First-principles data

At the evGW@r²SCAN level, InGaAlN3 [Pmm2] (Pmm2 order with 60% unlike pairs) shows a calculated band gap of 2.39 eV. According to r2SCAN, Mo2AlN [P6_3/mmc] (-1% biaxial strain in the (11-20) plane) has a calculated band gap of 0.00 eV. At the PBEsol+DMFT level, Rh2O3(II)-type Fe2O3 [Pbcn] (-2.25% biaxial strain in the (100) plane, other dimensions held) shows a calculated band gap of 3.76 eV. In the lab, unstrained Fe2O3 (α) shows a band gap of 2.2 eV (300 K, indirect). At the HSE06 level, CeFeGe2 [Cmcm] (on the lattice of CeFeSi2) shows a calculated band gap of 0.00 eV.